Calculated properties

* Co2PtSi6 in Immm: MACE-MPA-0 (machine-learned potential) lowest optical phonon at the zone centre (negative if imaginary) 83.73 cm⁻¹
* S3SeTaW in P3m1: PET-OMAD-S (machine-learned potential) (remark: doubtful: it includes the strain energy of another functional's geometry) formation energy -0.94 eV/atom
* GeTe, sheet, +1% biaxial strain in its plane: GGA-PBE theoretical band gap 0.74 eV
* CdMg2SeTe2 in P3m1: GGA-PBEsol theoretical band gap 1.09 eV